Simulation summary

## (101) face of alpha-cristobalite SiO2 with 2.4 O-bound trimethylsilyl groups and 2.4 OH groups per square nanometre, surface O atom (bonded to H and Si, and to In of the adsorbate; 3.4 Å below the adsorbate-free surface's top heavy atom) beside intact adsorbed InMe3, coverage 0.61 per nm²
PBEsol ΔSCF on r2SCAN+rVV10 geometries results
remark: its lab check passed, but had no case like this; one of several forms of this termination
core-level O 1s binding energy (from the vacuum level of the adsorbate-free surface, calibrated to one measured line): 538.11 eV
core-level O 1s binding-energy shift (relative to the substrate's own line): 0.89 eV